Q: What does r²SCAN give for MgHg3S4 (R3m) (+1% uniaxial strain along [1-100])?
A: The energy relative to the unstrained cell is 0.347 meV/atom and the uniaxial stress, positive in tension is 0.463 GPa.

Task: estimate the MACE-MPA-0 (machine-learned potential) result for Cs2AuBi (Cmcm) (-3% biaxial strain in the (100) plane).
Answer: energy relative to the unstrained cell 6.937 meV/atom and mean in-plane stress, positive in tension -0.830 GPa

Q: What does PET-OMAD-S (machine-learned potential) give for YAsTe (No. 62) (+1.5% shear deformation between [001] and [100]) (remark: doubtful: the cells may differ in a second way, such as a distortion that only some of them made, so their differences needn't come from the stated change)?
A: The energy relative to the unstrained cell is -0.275 meV/atom and the shear stress is 0.068 GPa.

Q: What does AM05 give for digallium pentatelluride (No. 87) (+1.12% shear deformation between [001] and [100])?
A: The energy relative to the unstrained cell is 0.237 meV/atom and the shear stress is 0.209 GPa.

Task: estimate the PET-MAD-S 1.6 (machine-learned potential) result for AgZr<sub>2</sub>Hf (No. 123) ((110) plane strained biaxially by +2%, remaining dimensions unchanged).
Answer: energy relative to the unstrained cell 9.983 meV/atom and mean in-plane stress, positive in tension 3.631 GPa

Task: estimate the SevenNet-l3i5 (machine-learned potential) result for SnZnRb<sub>2</sub>Te<sub>4</sub> (No. 121) (ε_[001] = -0.5%, uniaxial).
Answer: energy relative to the unstrained cell 0.104 meV/atom and uniaxial stress, positive in tension -0.181 GPa

Task: estimate the r²SCAN result for Ge<sub>2</sub>N<sub>2</sub>O (No. 36) (ε_[100] = +0.75%, uniaxial).
Answer: energy relative to the unstrained cell 0.298 meV/atom and uniaxial stress, positive in tension 1.275 GPa

Q: What does GGA-PBEsol give for Ca2HfTiO6 (I4/m) (+1.6% uniaxial strain along [100])?
A: The energy relative to the unstrained cell is 1.856 meV/atom and the uniaxial stress, positive in tension is 3.347 GPa.

Task: estimate the MACE-MPA-0+D3(BJ) (machine-learned potential) result for Zn<sub>3</sub>HgCdSe<sub>5</sub> (No. 44) (+3% biaxial strain parallel to (001)).
Answer: energy relative to the unstrained cell 6.237 meV/atom and mean in-plane stress, positive in tension 1.274 GPa

Task: estimate the GAM result for Cu4ZnHgGe2S2Se6 (Cm) (+3% biaxial strain in the (001) plane, other dimensions held).
Answer: energy relative to the unstrained cell 12.81 meV/atom and mean in-plane stress, positive in tension 2.864 GPa

Task: estimate the PET-OMAD-S (machine-learned potential) result for PtRbCsH<sub>4</sub> (No. 119) (ε_[100] = +2%, uniaxial).
Answer: energy relative to the unstrained cell 0.305 meV/atom and uniaxial stress, positive in tension 0.226 GPa

Task: estimate the r²SCAN result for Pd<sub>8</sub>Mn (No. 139) ((110) plane strained biaxially by -1.5%, remaining dimensions unchanged) (remark: doubtful).
Answer: energy relative to the unstrained cell 8.313 meV/atom

Q: What does PET-OMat-S (machine-learned potential) give for bismuth oxyselenide (No. 139) (-2.4% strain along the [100] axis, no transverse cell relaxation)?
A: The energy relative to the unstrained cell is 5.439 meV/atom and the uniaxial stress, positive in tension is -3.747 GPa.

Q: What does MACE-MPA-0 (machine-learned potential) give for NiPd<sub>2</sub>Si<sub>4</sub> (No. 12) (ε_[100] = -0.8%, uniaxial)?
A: The energy relative to the unstrained cell is 0.211 meV/atom and the uniaxial stress, positive in tension is -0.562 GPa.

Task: estimate the SevenNet-l3i5 (machine-learned potential) result for Ru2Ir9Co (P4/mmm) (-0.5% biaxial strain in the (100) plane).
Answer: energy relative to the unstrained cell 0.750 meV/atom and mean in-plane stress, positive in tension -1.758 GPa

Q: What does r²SCAN+D3(BJ) give for C2H8ClN5O (P-1) (-3% uniaxial strain along [001])?
A: The energy relative to the unstrained cell is 1.095 meV/atom and the uniaxial stress, positive in tension is -1.151 GPa.

Task: estimate the r²SCAN result for Ag2HgSiSe2Te2 (Pm) (-3.6% uniaxial strain along [001], other dimensions held).
Answer: energy relative to the unstrained cell 7.979 meV/atom and uniaxial stress, positive in tension -2.456 GPa

Task: estimate the PET-OMat-S (machine-learned potential) result for In3Ga2As5 (C2) (+2.4% biaxial strain in the (100) plane, other dimensions held).
Answer: energy relative to the unstrained cell 11.25 meV/atom and mean in-plane stress, positive in tension 2.610 GPa

Q: What does PET-OMAD-S (machine-learned potential) give for Ga2Mg5Bi (I4/mmm) (+1.6% biaxial strain in the (001) plane, other dimensions held)?
A: The energy relative to the unstrained cell is 2.949 meV/atom and the mean in-plane stress, positive in tension is 1.332 GPa.

Task: estimate the r²SCAN result for SrSn2Se3 (Immm) (+1.2% uniaxial strain along [010]).
Answer: energy relative to the unstrained cell 1.422 meV/atom and uniaxial stress, positive in tension 1.344 GPa

Q: What does WC give for LuSiO (No. 166) (+1.12% shear deformation between [11-20] and [1-100])?
A: The energy relative to the unstrained cell is 0.415 meV/atom and the shear stress is 0.739 GPa.

Q: What does GGA-PBEsol give for In<sub>7</sub>GaAs<sub>4</sub>Bi<sub>4</sub> (No. 6) (ε_[010] = +0.5%, uniaxial)?
A: The energy relative to the unstrained cell is 0.091 meV/atom and the uniaxial stress, positive in tension is 0.204 GPa.

Q: What does MACE-MPA-0 (machine-learned potential) give for LaCr2Si2 (I4/mmm) (+1.6% uniaxial strain along [110])?
A: The energy relative to the unstrained cell is 1.417 meV/atom and the uniaxial stress, positive in tension is 1.582 GPa.

Q: What does r²SCAN-L give for Cu2HgSnS4 (I-42m) (-1% biaxial strain in the (001) plane)?
A: The energy relative to the unstrained cell is 0.861 meV/atom and the mean in-plane stress, positive in tension is -0.677 GPa.